Formula & Space group & System & Theory & Remark & Result \\
\hline
the reaction Al(N(CH3)2)2(Cp)* → Al(N(CH3)2)(Cp)* + N(CH3)2* on Al/Cu-terminated η2-CuAl(001) (axes b < c < a) & - & - & optB88-vdW//rev-vdW-DF2 & this method puts whole depositions too far uphill; an adsorbate's ring lies on the surface, and has nearly left its metal & reaction energy (each species adsorbed separately) 0.29 eV \\
*CH₂C(O)CHC(O)O → *CHC(O)CHC(O)O + *H over Rh(100) & - & - & harmonic transition-state theory on rev-vdW-DF2 & this method missed its lab check on barriers & log10 of the forward rate constant in s⁻¹ (200 °C) 6.1; log10 of the forward rate constant in s⁻¹ (300 °C) 7.4; log10 of the forward rate constant in s⁻¹ (400 °C) 8.2; log10 of the backward rate constant in s⁻¹ (300 °C, per site at unit coverages) 8.2 \\
wurtzite AlN & P63mc & B on Al's site next to Y on Al's site, charge +1, spin 1/2, about Cs symmetry, nucleus: Al with 4 N at 1.85 to 1.91 Å, 1.91 Å from the atom with the most spin, mean of 2 alike & r2SCAN on HSE06 geometries & the isotropic part lacks core polarization & isotropic ²⁷Al hyperfine coupling a -26.3 MHz; axial ²⁷Al hyperfine coupling b (A∥ = a + 2b) 1.15 MHz \\
paraguanajuatite (bismuth triselenide) & - & F_Se, on the 6c site with 3 Bi neighbours at a mean 2.85 Å & r2SCAN+rVV10 & - & distance from the F atom to its nearest neighbour, Bi (charge +1) 2.50 Å; displacement of the F atom from the lattice site (charge +1) 0.89 Å \\
gas-phase abstraction pathway from IrCl(CO)₃ + SiH₃ to Ir(CO)₃ + SiH₃Cl & - & - & r2SCAN-D4//ωB97X-D3(BJ) & the same calculation in ωB97M-V missed its lab check on activation energies; the saddle lies below the separated products; strong spin-orbit coupling is left out & activation enthalpy at 298 K (from separated reactants, doublet path) -68.5 kJ/mol \\
Hf(HF)NF₃ on Hf/N-terminated HfN(100) & - & - & optB88-vdW//rev-vdW-DF2 & the same calculation in rev-vdW-DF2 missed its lab check & formation energy (against Hf(s), HF(g), NH3(g) and H2(g)) -9.72 eV \\
HfZrO4 & Pc & F on O's site next to W on Hf's site, polar orthorhombic phase, Hf and Zr in alternate (001) planes, charge -1, spin 1, on the O site with 2 Hf and 1 Zr at a mean 2.11 Å, about C1 symmetry, nucleus: Zr with 7 O at 2.04 to 2.28 Å, 3.39 Å from the atom with the most spin & DD-PBE0 on HSE06 geometries & hardly checked against measurements for such a metal; the isotropic part is numerically unsure by about 3 MHz; the isotropic part lacks core polarization & isotropic ⁹¹Zr hyperfine coupling a -9.62 MHz \\
a-InZnO (In:Zn = 2:1) & - & O atom (neighbours Zn at 2.02 Å (which has 4 O), In at 2.10 Å (5 O), In at 2.14 Å (4 O), In at 2.19 Å (6 O)), defect-free, quenched sample 6, 1 eV broadening, energy scale calibrated to ZnO's measured peak & r2SCAN with a full core hole & not checked against measurements; a learned potential made the glass & peak cross-section of the O K-edge absorption (1st of 3 peaks) 1.02 Mb; peak cross-section of the O K-edge absorption (2nd of 3 peaks) 0.92 Mb; peak cross-section of the O K-edge absorption (3rd of 3 peaks) 0.92 Mb \\
a-GaZnO (Ga:Zn = 1:2) & - & O atom (bonded to 2 Ga and 1 Zn; 2.81 Å from the defect) at interstitial H (charge -1; as H on metal; nearest metals Ga at 1.6 Å, Ga at 2.4 Å, Zn at 3.0 Å, Zn at 3.2 Å and Zn at 3.3 Å) & HSE06 on r2SCAN geometries & such values missed their lab check; a learned potential made the glass; usually not the lowest form at this charge; includes a lasting rearrangement of the glass & quadrupole coupling C_Q of ¹⁷O 4.94 MHz \\
one cobalt adatom on a 1×1 commensurate platinum overlayer two atomic layers thick on Ir(111) & - & - & r2SCAN+rVV10 & not checked against measurements; the added element's arrangement is assumed & hopping diffusion barrier in the easiest direction 0.159 eV \\
reaction Si2Cl6* → 2 SiCl3* on Si-terminated IrSi(011) (axes b < a < c) precovered with 19.1 Ir per nm² & - & 1.57 nm² cell & r2SCAN+rVV10//rev-vdW-DF2 & the same calculation in rev-vdW-DF2 missed its lab check on clean surfaces' barriers; DFT didn't follow the whole path; the saddle is mainly another motion than the bond's breaking & energy of the transition state relative to the gas-phase reactant -0.44 eV \\
rock salt AlN with Li on 4.17% of the cation sites and P on 4.17% of the cation sites & - & stress-free, one quasi-random Al44Li2P2N48 cell & DFT (PBEsol) & the same calculation in r2SCAN+rVV10 missed its lab check & energy relative to the wurtzite phase 228.1 meV per formula unit \\